crystal & theory & ΔH(298 K) of reaction [eV] \\
\hline
reaction NiCp2(g) + HCHO(g) → Ni(s) + 2 CpH(g) + CO(g) & CCSD(T) with measured sublimation enthalpies & -0.14 \\
reaction Pt(CH3)3Cp(g) + 23 H2O2(g) → Pt(s) + 8 CO2(g) + 30 H2O(g) & CCSD(T) with measured sublimation enthalpies & -78.10 \\